{"formula": "C8H28F10N4O2Ti2", "sg": "P21/c", "case": "at 2.5 GPa", "xc": "r2SCAN", "remark": "not the ground state", "largest spin moment on one atom [μB]": 0.704}
{"formula": "MnZnSc4Se8", "sg": "F-43m", "xc": "PBEsol", "largest spin moment on one atom [μB]": 4.047}
{"formula": "Sr3NiN2O", "sg": "P4/mmm", "case": "biaxial ε∥ = +0.75%, (001) plane", "xc": "PBEsol", "largest spin moment on one atom [μB]": 0.931, "energy relative to the unstrained cell [meV/atom]": 0.938, "mean in-plane stress, positive in tension [GPa]": 1.244}
{"formula": "Cu2NiSnO4", "sg": "P2/m", "case": "+−+− spin arrangement", "xc": "PBEsol", "largest spin moment on one atom [μB]": 1.483, "energy relative to the parallel start [meV per Ni atom]": -16.04}
{"formula": "LaGdO3", "sg": "P2/c", "xc": "r2SCAN", "largest spin moment on one atom [μB]": 6.751}
{"formula": "CrRh2Se4", "sg": "C2/m", "case": "spins up-up-down", "xc": "LDA", "largest spin moment on one atom [μB]": 2.361}
{"formula": "C4H10Br2CuN10", "sg": "P-1", "xc": "r2SCAN+rVV10", "largest spin moment on one atom [μB]": 0.580}
{"formula": "Li2NiBr5", "sg": "Cm", "case": "biaxial ε∥ = -1.6%, (010) plane", "xc": "HSE06", "largest spin moment on one atom [μB]": 0.982}
{"formula": "chromium thiophosphate", "case": "free-standing 2D crystal", "xc": "rev-vdW-DF2", "largest spin moment on one atom [μB]": 2.751}
{"formula": "Co2Ni3", "sg": "Immm", "xc": "PBEsol", "remark": "doubtful", "largest spin moment on one atom [μB]": 1.686}
{"formula": "TlCoF6", "sg": "R-3", "xc": "PBEsol+SOC", "largest spin moment on one atom [μB]": 3.060, "largest orbital moment on one atom, in size [μB]": 0.229}
{"formula": "TiFeNiAl", "sg": "F-43m", "xc": "mBEEF", "remark": "doubtful", "largest spin moment on one atom [μB]": 1.112}